DFT results

Compound & Case & Functional & Remark & Barrier to hop into a neighbouring Ru vacancy [eV] \\
\hline
amorphous Ru₅₀Ti₅₀ with one Ru atom replaced by Mg & mean across local environments, one per site & PBEsol on r2SCAN geometries & not checked against measurements; a learned potential made the glass; only 2 sites gave a value; sites were chosen for an easy hop of the host's atom & 0.26 \\